{"compound": "Ir2SbAsS2(001)", "space_group": "P21", "system": "5.9 Å film", "method": "HSE06@PBE", "electron affinity [eV]": 4.38}